crystal & symmetry & method & result \\
\hline
monoclinic Sc$_2$Hf$_3$TiN$_6$ & C2/m & r2SCAN & n(N 2p) per atom summed over filled states 4.2; centroid of the occupied N 2p PDOS (E$_F$ = 0) -5.24 eV \\
trigonal LiPbUCl$_6$ & P-31c & r2SCAN+U & n(Pb 6s) per atom summed over filled states 2.0; lead 6s band centre (filled states only, valence band top at zero) -8.27 eV; n(Pb 6p) per atom summed over filled states 1.1; n(U 6d) per atom summed over filled states 1.6; n(U 5f) per atom summed over filled states 3.2; uranium 5f band centre (filled states only, valence band top at zero) -0.10 eV \\
full-Heusler Co$_2$MnSn & - & r2SCAN & n(Sn 5p) per atom summed over filled states 3.2; centroid of the occupied Sn 5p PDOS (E$_F$ = 0) -4.08 eV \\
rhombohedral Rb$_2$Sn(IO$_3$)$_6$ & R-3 & r2SCAN & n(I 5p) per atom summed over filled states 2.2; iodine 5p band centre (filled states only, valence band top at zero) -4.87 eV; n(O 2p) per atom summed over filled states 5.0; oxygen 2p band centre (filled states only, valence band top at zero) -2.14 eV \\
orthorhombic La$_2$Mg$_4$RuPt & Amm2 & r2SCAN & n(La 5d) per atom summed over filled states 2.6; centroid of the occupied La 5d PDOS (E$_F$ = 0) -1.98 eV; n(La 4f) per atom summed over filled states 0.2; centroid of the occupied La 4f PDOS (E$_F$ = 0) -1.57 eV; n(Ru 4d) per atom summed over filled states 7.8; centroid of the occupied Ru 4d PDOS (E$_F$ = 0) -1.87 eV \\
tetragonal LaPd$_2$Zn$_4$ & P4$_2$/mnm & r2SCAN & n(La 5d) per atom summed over filled states 2.5; centroid of the occupied La 5d PDOS (E$_F$ = 0) -2.77 eV; n(La 4f) per atom summed over filled states 0.2; centroid of the occupied La 4f PDOS (E$_F$ = 0) -2.11 eV; n(Pd 4d) per atom summed over filled states 9.5; centroid of the occupied Pd 4d PDOS (E$_F$ = 0) -3.47 eV \\
CaBi3Ru4O14 & C2 & r2SCAN & n(O 2p) per atom summed over filled states 4.9; centroid of the occupied O 2p PDOS (E$_F$ = 0) -4.37 eV \\
Y5Pt2In4 & Pbam & r2SCAN & n(In 5p) per atom summed over filled states 2.3; centroid of the occupied In 5p PDOS (E$_F$ = 0) -2.22 eV \\
hexagonal IrGa$_2$Al$_6$ & P-62m & r2SCAN & n(Ir 5d) per atom summed over filled states 8.2; centroid of the occupied Ir 5d PDOS (E$_F$ = 0) -3.71 eV; n(Ga 4s) per atom summed over filled states 1.0; centroid of the occupied Ga 4s PDOS (E$_F$ = 0) -6.53 eV; n(Ga 4p) per atom summed over filled states 2.4; centroid of the occupied Ga 4p PDOS (E$_F$ = 0) -3.48 eV \\
triclinic C$_{23}$H$_{22}$BrN$_3$O$_3$ & P1 & r2SCAN+rVV10 & n(N 2p) per atom summed over filled states 3.4; nitrogen 2p band centre (filled states only, valence band top at zero) -4.52 eV; n(Br 4p) per atom summed over filled states 5.0; bromine 4p band centre (filled states only, valence band top at zero) -2.45 eV \\
cubic LaMgAgGa & F-43m & r2SCAN & n(La 5d) per atom summed over filled states 2.7; centroid of the occupied La 5d PDOS (E$_F$ = 0) -2.27 eV; n(La 4f) per atom summed over filled states 0.2; centroid of the occupied La 4f PDOS (E$_F$ = 0) -1.74 eV; n(Ag 4d) per atom summed over filled states 9.8; centroid of the occupied Ag 4d PDOS (E$_F$ = 0) -5.14 eV \\
orthorhombic K$_2$VBr$_2$F$_4$ & Fmmm & r2SCAN+U & n(F 2p) per atom summed over filled states 5.6; fluorine 2p band centre (filled states only, valence band top at zero) -4.01 eV \\
monoclinic BaCrThN$_4$ & P2$_1$/m & r2SCAN & n(Ba 5p) per atom summed over filled states 5.9; barium 5p band centre (filled states only, valence band top at zero) -11.85 eV; n(Cr 3d) per atom summed over filled states 4.3; chromium 3d band centre (filled states only, valence band top at zero) -3.21 eV; n(Th 6d) per atom summed over filled states 1.7; thorium 6d band centre (filled states only, valence band top at zero) -2.61 eV \\
tetragonal ScZr$_2$ZnN & P4/mmm & r2SCAN & n(N 2p) per atom summed over filled states 4.1; centroid of the occupied N 2p PDOS (E$_F$ = 0) -4.99 eV \\
LiYbP4O12 & C2/c & r2SCAN & n(O 2p) per atom summed over filled states 5.0; oxygen 2p band centre (filled states only, valence band top at zero) -2.81 eV \\
tetragonal In$_4$Sn$_5$Bi & P4/mmm & r2SCAN & n(In 5s) per atom summed over filled states 1.4; centroid of the occupied In 5s PDOS (E$_F$ = 0) -4.41 eV; n(In 5p) per atom summed over filled states 1.7; centroid of the occupied In 5p PDOS (E$_F$ = 0) -4.10 eV; n(Sn 5s) per atom summed over filled states 1.7; centroid of the occupied Sn 5s PDOS (E$_F$ = 0) -6.47 eV \\
orthorhombic V$_3$Ga & Cmcm & r2SCAN & n(V 3d) per atom summed over filled states 3.9; centroid of the occupied V 3d PDOS (E$_F$ = 0) -1.49 eV; n(Ga 4s) per atom summed over filled states 1.2; centroid of the occupied Ga 4s PDOS (E$_F$ = 0) -7.18 eV; n(Ga 4p) per atom summed over filled states 2.7; centroid of the occupied Ga 4p PDOS (E$_F$ = 0) -2.82 eV \\
rhombohedral Sc$_3$InS$_6$ & R3 & r2SCAN & n(Sc 3d) per atom summed over filled states 1.5; n(In 5s) per atom summed over filled states 0.9; indium 5s band centre (filled states only, valence band top at zero) -6.23 eV; n(In 5p) per atom summed over filled states 1.5; n(S 3p) per atom summed over filled states 4.8; sulfur 3p band centre (filled states only, valence band top at zero) -2.00 eV \\
monoclinic TlBa$_2$PuO$_6$ & C2/m & r2SCAN+U & n(Pu 6d) per atom summed over filled states 1.8; plutonium 6d band centre (filled states only, valence band top at zero) -3.75 eV; n(Pu 5f) per atom summed over filled states 4.7; plutonium 5f band centre (filled states only, valence band top at zero) -2.45 eV; n(O 2p) per atom summed over filled states 4.8; oxygen 2p band centre (filled states only, valence band top at zero) -2.59 eV \\
monoclinic NiAu$_2$F$_8$ & C2 & r2SCAN+U+rVV10 & n(Ni 3d) per atom summed over filled states 8.1; nickel 3d band centre (filled states only, valence band top at zero) -2.28 eV; n(Au 5d) per atom summed over filled states 8.6; gold 5d band centre (filled states only, valence band top at zero) -2.69 eV; n(F 2p) per atom summed over filled states 5.6; fluorine 2p band centre (filled states only, valence band top at zero) -3.17 eV \\
orthorhombic KCuCdF$_6$ & Imma & r2SCAN & n(F 2p) per atom summed over filled states 5.7; fluorine 2p band centre (filled states only, valence band top at zero) -2.18 eV \\
monoclinic VCo$_2$Pt$_8$ & C2/m & r2SCAN & n(V 3d) per atom summed over filled states 3.7; centroid of the occupied V 3d PDOS (E$_F$ = 0) -2.38 eV; n(Co 3d) per atom summed over filled states 7.6; centroid of the occupied Co 3d PDOS (E$_F$ = 0) -2.64 eV; n(Pt 5d) per atom summed over filled states 9.0; centroid of the occupied Pt 5d PDOS (E$_F$ = 0) -3.73 eV \\
orthorhombic Sc$_2$Rh$_5$Te & Pbam & r2SCAN & n(Sc 3d) per atom summed over filled states 1.8; centroid of the occupied Sc 3d PDOS (E$_F$ = 0) -2.63 eV; n(Rh 4d) per atom summed over filled states 8.4; centroid of the occupied Rh 4d PDOS (E$_F$ = 0) -2.51 eV; n(Te 5s) per atom summed over filled states 1.6; centroid of the occupied Te 5s PDOS (E$_F$ = 0) -13.50 eV \\
monoclinic TlAg$_2$CaCl$_8$ & P2/m & r2SCAN+rVV10 & n(Tl 6s) per atom summed over filled states 1.1; thallium 6s band centre (filled states only, valence band top at zero) -6.62 eV; n(Tl 6p) per atom summed over filled states 1.3; n(Ag 4d) per atom summed over filled states 9.7; silver 4d band centre (filled states only, valence band top at zero) -2.55 eV; n(Cl 3p) per atom summed over filled states 5.5 \\